NbTaK2O6 (P4/mmm), [110], [001] shear strain component = +1.5%
functional: GGA-PBE
remark: doubtful
reciprocal of the direction-averaged inverse hole effective mass: 1.468 mₑ

SnO2 (P42/mnm), on the lattice of RuO2
functional: GGA-PBE
remark: without LO-TO splitting
ω_max(Γ): 922 cm-1
measured: unstrained SnO2 (rutile, P42/mnm): highest zone-centre phonon 777 cm⁻¹ (single crystal, B2g mode)

WZrO5 (I4mm)
functional: GGA-PBEsol
ΔH_f: -2.57 eV per atom

R-phase FeBiO3, ε_biax = +0.75% in the (0001) plane
functional: GGA-PBEsol
remark: doubtful
reciprocal of the direction-averaged inverse hole effective mass: 3.042 mₑ

PdPtFe2 (Pmmm)
functional: MACE-MPA-0 (machine-learned potential)
V/N: 14.1 Å³ per atom

Si2CGe (P3m1)
functional: GGA-PBEsol
remark: without LO-TO splitting
ω_max(Γ): 705 cm-1

ScRu2 (P63/mmc), +1.5% biaxial strain in the (10-10) plane
functional: GGA-PBEsol
DOS near E_F (about ±0.4 eV): 1.008 states/eV per atom
strain energy per atom: 4.832 meV/atom
average in-plane normal stress (+ tensile, − compressive): 3.504 GPa

HfTa3C2O2 (P3m1)
functional: MACE-MPA-0 (machine-learned potential)
G_H: 69.97 GPa
E_Hill: 189.8 GPa
single-crystal elastic constant C11: 370.0 GPa
single-crystal elastic constant C12: 177.8 GPa
single-crystal elastic constant C13: 155.4 GPa
single-crystal elastic constant C33: 288.6 GPa

HfWTe2Se2, sheet
functional: revPBE
remark: doubtful
WF: 4.81 eV

Sn4SSe2Te (Pmm2), ε_biax = +2% in the (001) plane
functional: PET-MAD-S 1.6 (machine-learned potential)
V/N: 29.6 Å³ per atom

Sn2Zr4CN (P-3m1)
functional: GGA-PBEsol
calculated band gap: 0.00 eV

AlNO4 (I-4)
functional: GGA-PBEsol
single-crystal elastic constant C33: 65.39 GPa
single-crystal elastic constant C44: 32.96 GPa
ν_VRH: 0.274
polycrystalline longitudinal sound velocity: 5.724 km/s
polycrystalline transverse sound velocity: 3.192 km/s
Debye temperature Θ_D from the average sound velocity: 477.0 K